Computed values

When CmBO3 [Pnma] is calculated with r2SCAN shifted to the HSE06 gap, the static index of refraction (electronic only) is 1.88, the electronic contribution to the dielectric constant is 3.53, the real refractive index (589 nm) is 1.90, the long-wavelength refractive-index anisotropy is 0.059, the birefringence at a wavelength of 589 nm is 0.062 and the Abbe number (ν_d) is 62.